We ran PBEsol on a neutral aluminum interstitial in tetragonal Al5Ti2 [I4/mmm] (35-atom cell, Ti-rich) and found that its ΔEf is 3.02 eV.
We ran PBEsol on the (101) facet of tetragonal AuMgBa [P4/nmm] (11.9 Å film) and found that its near-Fermi-level density of states (DOS, window half-width ≈ 0.2 eV) is 0.768 states/eV per atom.
When InGa2Al2P3Sb2 [C2] is calculated with PBEsol+D3(BJ) (remark: doubtful: it includes the strain energy of another functional's geometry), the formation enthalpy is -0.17 eV atom⁻¹.
We ran SCAN on the (100) facet of monoclinic IrGeSe [P21] (11.2 Å film) (remark: doubtful) and found that its electron work function is 5.11 eV.
We ran r2SCAN+D3(BJ) on an atomically thin sheet of monoclinic Ta2NiSe6 [C2/m] (2 layers) and found that its electron work function is 5.23 eV.
When substitutional tantalum on the vanadium site in cubic Ni3VSe4 [P-43m] (1 in 4) is calculated with PBEsol, the substitution energy is 0.27 eV.
We ran PBEsol on rhombohedral Sn4CuPd2 [R-3m] and found that its K0 is 96 GPa.
We ran HSE06 on the (11-20) facet of rhombohedral AgPtRu2 [R3m] (6.8 Å film) and found that its near-Fermi-level density of states (DOS, window half-width ≈ 0.2 eV) is 0.659 states/eV per atom.